1. L10 PtZn (P4/mmm), (102) surface: r2SCAN surface energy 1.68 J m⁻²
2. La2MgHfO6 (R-3): PBEsol, at the ground state's structure estimated depth of the Ce³⁺ 5d level below the conduction band edge 0.72 eV
3. Mg₃Nb₂O₈ (I4₁/a): HSE06 computed VBM–CBM gap 5.38 eV
4. GaTaO₄ (Pnc2), Ag-on-Ga substitution (Ag_Ga): r2SCAN, against HSE06's band edges donor CTL below the CB minimum 3.81 eV, acceptor energy level EA measured from the top of the valence band 1.99 eV, deepest defect level measured from the nearest band edge 2.38 eV